Computed values

- a single Cu adatom at a B step (with a triangular microfacet) of Rh(111): RPBE (remark: the same calculation in r2SCAN+rVV10 missed its lab check on metal adatoms) adsorption energy of the adatom attached to the step from the lower terrace, free-atom reference (negative = bound) -3.099 eV
- single ruthenium adatom at the Ge-substituted A step (square microfacet) of Ru(0001), Ge in every third edge site: DFT (PBEsol) (remark: the same calculation in r2SCAN+rVV10 missed its lab check on metal adatoms; functionals disagree on its spin; the added element's arrangement is assumed) adsorption energy of the adatom attached to the step from the lower terrace, free-atom reference (negative = bound) -7.342 eV
- single Au atom adsorbed at an A-type, square-microfaceted step of Cu(111): DFT (PBEsol) (remark: the same calculation in r2SCAN+rVV10 missed its lab check on metal adatoms) adsorption energy of the adatom attached to the step from the lower terrace, free-atom reference (negative = bound) -3.990 eV